DFT results

Ru(0001), with a quarter layer of O in hcp hollows (2×2), recoil ejection of Ru from the surface, kick along the outward normal to the Ru atom, which has 9 Ru-Ru bonds to the surface and lies 1.23 Å below the highest atom, 1.01 nm² cell at 0 K, one trajectory after a recoil of 8.108 eV
functional: r2SCAN molecular dynamics
kinetic energy of Ru along the surface normal at t = 14.69 fs: 7.00 eV
kinetic energy of Ru along the surface normal at t = 27.32 fs: 6.11 eV
kinetic energy of Ru along the surface normal at t = 43.9 fs: 4.77 eV
kinetic energy of Ru along the surface normal at t = 61.88 fs: 3.41 eV
kinetic energy of Ru along the surface normal at t = 82.88 fs: 2.28 eV
kinetic energy of Ru along the surface normal at t = 109.87 fs: 1.42 eV